{"compound": "La2Ni4AuSb3", "space_group": "P-4m2", "system": "Ag substituting for Au, 1 in 4", "method": "WC", "average DOS within approximately ±0.4 eV of the Fermi level [states/eV per atom]": 0.593}
{"compound": "Fe2La3B2N3 (100) surface", "space_group": "I4/mmm", "system": "7.3 Å thin film", "method": "DFT-PBEsol", "E_vac − EF [eV]": 2.63}
{"compound": "AlSr3O4F", "space_group": "I4/mcm", "system": "Sr-site La (La_Sr) (10-fold site), 1 out of 12", "method": "DFT-r2SCAN", "substitution energy [eV]": 1.89}
{"compound": "ordered Hf0.2Ti0.8N (110) surface", "space_group": "I4/mmm", "system": "6.4 Å thin film", "method": "TM", "average DOS within approximately ±0.2 eV of the Fermi level [states/eV per atom]": 0.416}
{"compound": "NiCo5Ir (100) surface", "space_group": "I4mm", "system": "6.3 Å thin film", "method": "DFT-HSE06", "largest atomic spin magnetic moment [μ_B]": 2.286}
{"compound": "Pt3Se4", "space_group": "R-3m", "system": "Cl substituting for Se (site 2 of 2), 1 in 16", "method": "DFT-r2SCAN", "remark": "doubtful: it includes the strain energy of another functional's geometry", "substitution energy [eV]": 0.06}
{"compound": "fergusonite LaNbO4", "space_group": "C2/c", "system": "Ru substituting for Nb, 1 in 4", "method": "DFT-PBEsol", "substitution energy [eV]": 7.57}
{"compound": "MnSrSb2 (100) surface", "space_group": "P4/nmm", "system": "6.5 Å thin film", "method": "PET-OMat-S (machine-learned potential)", "remark": "not the ground state", "surface energy γ [J/m^2]": 0.59}